Computed values

## CdZnS2 (cadmium zinc sulfide) in P-4m2, uniaxially strained by +2% along [110]
LDA results
calculated band-gap energy: 1.3 eV

## Li2BiNbO6 (lithium bismuth niobium oxide) in R3, biaxial ε_∥ = +2%, (10-10) plane
MACE-MPA-0+D3(BJ) (machine-learned potential) results
V/N: 12 A^3/atom

## Mo3WS3Se5 in P3m1, biaxial ε_∥ = -3.6%, (0001) plane
PBE+D3(BJ) results
V/N: 18 A^3/atom

## FePt2Ni in Cmmm
r2SCAN results
net spin moment: 0.0 μB per atom